{"compound": "LiAgCdSiSe3Te", "space_group": "P1", "method": "DFT-HSE06", "computed E_gap [eV]": 1.80}
{"compound": "InAl3AsSb3", "space_group": "R3m, No. 160", "method": "DFT-PBEsol", "V/N [Å^3/atom]": 28.8}
{"compound": "Zr3S2Se4", "space_group": "R3, No. 146", "system": "-2% strain applied along the [0001] axis", "method": "rVV10", "computed E_gap [eV]": 0.36}
{"compound": "CaAlF6", "space_group": "Fm-3m, No. 225", "system": "uniaxially strained by +1.5% along [111], zero transverse strain", "method": "DFT (LDA)", "electronic DOS in a window of about ±0.2 eV centered on the Fermi energy [states/eV per atom]": 1.297, "ΔE vs. the undeformed cell [meV per atom]": 0.413, "uniaxial stress (+ tensile, − compressive) [GPa]": 1.155}
{"compound": "Pb5ZnS5Te", "space_group": "Cm", "method": "DFT-r2SCAN", "lowest optical phonon frequency at Γ (imaginary shown as negative) [1/cm]": 29.25}
{"compound": "Ta8ZrNb", "space_group": "P-1, No. 2", "method": "DFT-HSE06", "V/N [Å^3/atom]": 18.5}
{"compound": "cubic indium nitride", "method": "DFT-r2SCAN", "highest Γ-point phonon frequency of the simulation cell [1/cm]": 573.1}
{"compound": "TeCl3", "space_group": "Cm, No. 8", "method": "HSE06+BSE", "binding energy of the lowest zero-momentum exciton [eV]": 1.435, "optical gap (lowest bright exciton) [eV]": 2.539}
{"compound": "TiAuGa2", "space_group": "P4/mmm", "method": "MACE-MPA-0 (machine-learned potential)", "bulk modulus K [GPa]": 117}
{"compound": "Zr2Ti2PbP", "space_group": "I4mm, No. 107", "method": "DFT-PBEsol", "elastic constant C33 [GPa]": 219.0, "elastic constant C44 [GPa]": 75.97, "Poisson's ratio (Hill)": 0.304, "longitudinal sound velocity v_l (polycrystalline) [km s⁻¹]": 5.221, "transverse acoustic velocity v_T in polycrystalline form [km s⁻¹]": 2.768, "θ_D from elastic constants [K]": 348.6}
{"compound": "MgCd2S2Se", "space_group": "Imm2, No. 44", "system": "P = 3 GPa", "method": "MN12-SX", "computed lowest direct bandgap [eV]": 2.472}
{"compound": "Sr2AuBi", "space_group": "Fm-3m", "method": "SOGGA", "E_f [eV/atom]": -0.79}